{"compound": "TiNi5", "space_group": "Cmmm", "method": "LDA", "density of states within about 0.2 eV of the Fermi level [states/eV per atom]": 1.048}